Calculated properties

Crystal	System	Functional	Remark	Result
O vacancy close to the In0.5Ga0.5As(110)/Al2O3 interface	1.8 Å into the amorphous Al2O3 from interface 2, the lower (110) face of In0.5Ga0.5As against Al2O3, at a site bonded to 3 Al	hybrid DFT (HSE06)	one site in one model	net spin moment of the cell at charge 0 0.00 μ_B; shortest Al-Al distance across the vacancy in charge state 0 2.85 Å
Se substituted for the threefold-coordinated N of a dangling bond backed by three Ga, near the interface of SiO2 with the polar faces of GaN	interface 2 (SiO2 on N-polar GaN(000-1)), 1.1 Å into the GaN	hybrid DFT (HSE06)	one site in one model	net spin moment of the cell at charge 0 0.00 μ_B; d(Se–Ga), shortest bond of the Se atom, q = 0 2.317 Å; net atomic charge on the Se atom from IAO population analysis, charge state 0 0.04 e
N vacancy with 2 H atoms added near the interface between Al2SiO5 and GaN(0001)	interface 1 (Al2SiO5 on Ga-polar GaN(0001)), 1.5 Å into the GaN	hybrid DFT (HSE06)	one site in one model; the passivant doesn't stay bonded at the defect; the defect moves or rebonds away from this site	net spin moment of the cell at charge +4 1 μ_B; largest Hirshfeld-projected spin on any one atom, an Ga atom, charge state +4 0.45 μ_B
zinc on the silicon site near the interface of a-SiO2 on a-InGaZnO4	5.3 Å deep in the a-SiO2 layer measured from interface 1, bonded to 4 O	hybrid DFT (HSE06)	one site in one model	net spin moment of the cell at charge -2 0.00 μ_B; d(Zn–O), shortest bond of the Zn atom, q = -2 1.881 Å; net atomic charge on the Zn atom from IAO population analysis, charge state -2 1.54 e
C dangling bond (backed by three C, a C on a Si site of the top layer) with added O near the interface of SiO2 on the polar faces of 4H-SiC (model 4)	at a depth of 1.1 Å in 4H-SiC, measured from interface 1 between its Si face (0001) and SiO2	hybrid DFT (HSE06)	one site in one model; the passivant also bonds to other atoms; the defect moves or rebonds away from this site	net spin moment of the cell at charge +1 0.00 μ_B; d(O–C), shortest bond of the O atom, q = +1 1.309 Å; net atomic charge on the O atom from IAO population analysis, charge state +1 -0.33 e
interstitial hydrogen near the Si2N2O/Si(001) heterointerface	d = 5.6 Å into Si from interface 1, 2-fold Si coordination for q = +1, 1-fold for q = -1	hybrid DFT (HSE06)	one site in one model	net spin moment of the cell at charge 0 1 μ_B; d(H–Si), shortest bond of the H atom, q = 0 1.614 Å; net atomic charge on the H atom from IAO population analysis, charge state 0 -0.11 e; largest Hirshfeld-projected spin on any one atom, an Si atom, charge state 0 0.21 μ_B
Pt on Si's site near the interface of pseudomorphic Si0.75Ge0.25 on Si(001)	1.9 Å from interface 1 into the Si, bonded to 4 Si atoms	hybrid DFT (HSE06)	one site in one model	net spin moment of the cell at charge -1 1 μ_B; d(Pt–Si), shortest bond of the Pt atom, q = -1 2.309 Å; net atomic charge on the Pt atom from IAO population analysis, charge state -1 0.26 e; largest Hirshfeld-projected spin on any one atom, an Pt atom, charge state -1 0.23 μ_B
O vacancy whose neighbors include 2 N in place of 2 O, near the interface of a-HfO2 on a-In2O3	at a depth of 2.0 Å in amorphous HfO2 from interface 1	hybrid DFT (HSE06)	one site in one model; the defect moves or rebonds away from this site	net spin moment of the cell at charge +6 0.00 μ_B
NH-decorated O vacancy near the interface of monoclinic HfO2(001) on an amorphous SiO2 layer	d = 0.7 Å from interface 1 into m-HfO2	hybrid DFT (HSE06)	one site in one model; the passivant doesn't stay bonded at the defect	net spin moment of the cell at charge +3 1 μ_B; largest Hirshfeld-projected spin on any one atom, an N atom, charge state +3 0.59 μ_B
a regular Si-Si bond with added S near the interface of Si4O5N2 on Si(001)	0.1 Å into the amorphous Si4O5N2 from interface 2	hybrid DFT (HSE06)	one site in one model; the passivant doesn't stay bonded at the defect	net spin moment of the cell at charge -1 1 μ_B; d(S–Si), shortest bond of the S atom, q = -1 2.161 Å; net atomic charge on the S atom from IAO population analysis, charge state -1 -0.53 e; largest Hirshfeld-projected spin on any one atom, an Si atom, charge state -1 0.23 μ_B
HfO2/GaAs(110) with Ga_As near the interface	interface 1 (HfO2 on the upper (110) face of GaAs), 1.1 Å into GaAs, bonded to 3 Ga + 1 Hf	hybrid DFT (HSE06)	one site in one model	net spin moment of the cell at charge 0 0.00 μ_B; minimum bond length at the Ga atom (Ga–Ga bond), charge state 0 2.417 Å; net atomic charge on the Ga atom from IAO population analysis, charge state 0 -0.11 e
interstitial H near the interface of amorphous Al2O3 on β-Ga2O3(-201)	0.2 Å into the β-Ga2O3 from interface 1, bonded to 1 O at charge +1, bonded to 3 Al at charge -1	hybrid DFT (HSE06)	one site in one model	net spin moment of the cell at charge 0 1 μ_B; net atomic charge on the H atom from IAO population analysis, charge state 0 0.05 e; largest Hirshfeld-projected spin on any one atom, an H atom, charge state 0 0.30 μ_B
single H atom on suspended graphene containing a Stone–Wales defect	as landed	r²SCAN+rVV10	the spin state depends on the k-mesh	net spin magnetic moment μs 1 μ_B
Si_S defect in a free-standing 1T-PtS2 monolayer	-	hybrid DFT (HSE06)	the same atoms are lower as another defect; such sites, shapes and spins missed their lab check	μ_spin, net, at charge -1 1 μ_B; nearest-neighbour Si–Pt distance in charge state -1 2.33 Å; Si Bader charge, charge state -1 1.54 e
an O vacancy near the interface of amorphous SiO2 on β-Ga2O3(010)	3.1 Å into the amorphous SiO2 from interface 1, at a site bonded to 2 Si	hybrid DFT (HSE06)	one site in one model	net spin moment of the cell at charge +1 1 μ_B; shortest Si-Si distance across the vacancy in charge state +1 2.76 Å; largest Hirshfeld-projected spin on any one atom, an Si atom, charge state +1 0.34 μ_B
interstitial Ag atom in a-SiC:H with 42% H	q = +1 e, averaged over the simulation cells	DFT (r2SCAN)	the glass is a bond-switching model	net magnetic moment (spin) before the hop 0.0 μ_B; minimum Ag–neighbour separation at the beginning of the migration path 1.90 Å; host strain energy at the start of the migration path 0.27 eV